compound & system & theory & remark & core-level Sb 3d5/2 binding energy (from the vacuum level of the adsorbate-free surface, calibrated to one measured line) [eV] \\
\hline
Si(100)-(2×1), with one H on each dimer atom & Sb atom (in Cl2Sb; bonded to 2 Cl, and to Si of the surface) of the adsorbed product of the step Si-H* + SbCl3 → Si-SbCl2* + HCl, coverage 0.85 per nm² & PBEsol ΔSCF on r2SCAN+rVV10 geometries & its lab check passed, but had no case like this; its calibration, in a metal, may not carry over; the product may have lower forms; less sure, as electrons probably drifted into a level that the hole pulls down & 534.57 \\